Simulation summary

When NaLa$_{3}$GeS$_{7}$ (space group #173) is calculated with r2SCAN, the energy above hull is 0.0 meV/atom, the cohesive energy is 5.02 eV/atom and the density is 4.38 g/cm³.
We ran r2SCAN on Sr$_{5}$AuIn$_{4}$ (space group #123) and found that its reflectance (450 nm) is 54 %, its reflectance (550 nm) is 55 %, its reflectance (633 nm) is 64 % and its reflectance (650 nm) is 66 %.
We ran r2SCAN on ScPt$_{2}$Ge (space group #63) and found that its calculated band gap is 0.00 eV.
When Co$_{2}$MnPaO$_{6}$ (space group #1) is calculated with r2SCAN+U shifted to the HSE06 gap, the onset of direct absorption at 1 per μm is 2.93 eV, the calculated onset above band gap is 0.26 eV, the onset of direct absorption at 10 per μm is 4.27 eV, the direct absorption at 589 nm is 0.00 per μm and the efficiency of an ideal solar cell 0.5 μm thick by direct absorption is 4.9 %.
We ran r2SCAN+U on Na$_{4}$AlCr$_{3}$O$_{8}$ (space group #166) and found that its quadrupole coupling size (Cr) is 4.19 MHz and its highest NQR line (Cr) is 2.12 MHz.
When TiRh4Zn2Sn (space group P4/mmm) is calculated with r2SCAN, the elastic constant (C11) is 308 GPa, the elastic constant (C12) is 112 GPa, the elastic constant (C13) is 190 GPa, the elastic constant (C33) is 220 GPa, the elastic constant (C44) is 103 GPa and the elastic constant (C66) is 68.9 GPa.
We ran r2SCAN on FrCOF$_{3}$ (space group #14) and found that its nearest neighbours (C–O) is 1.22 Å, its nearest neighbours (C–F) is 1.41 Å and its nearest neighbours (Fr–O) is 3.14 Å.
When C6H8N6 (space group C2/c) is calculated with r2SCAN+rVV10, the nearest neighbours (C–H) is 1.08 Å, the nearest neighbours (C–N) is 1.32 Å and the nearest neighbours (N–N) is 1.35 Å.
When Rb4AcPa3O12 (space group No. 229) is calculated with r2SCAN, the wavelength (dip in reflectance) is 600 nm and the reflectance (dip in reflectance) is 2 %.
When Ac$_{2}$AlN$_{3}$ (space group #64) is calculated with r2SCAN, the mean Bader basin volume (Al) is 3.8 Å³, the mean Bader basin volume (Ac) is 22.6 Å³ and the mean Bader basin volume (N) is 17.6 Å³.
We ran r2SCAN+rVV10 on La$_{4}$InBiN (space group #63) and found that its magnetisation is 0.022 T and its spin polarisation at Fermi level is 43 %.
When Ti2N2BrCl (space group Pmm2) is calculated with r2SCAN+rVV10, the volume is 17.4 Å³/atom.